Simulation summary

formula & functional & remark & log10(k∞,max/s⁻¹) at 200 °C & log10(k∞,max/s⁻¹) at 300 °C & log10(k∞,max/s⁻¹) at 400 °C \\
\hline
gas-phase reaction Ti(NCO)4 → Ti(NCO)3 + NCO & a collision-limit estimate on CCSD(T)//PBE0-D3(BJ) & not checked against measurements & -25.5 & -17.6 & -12.1 \\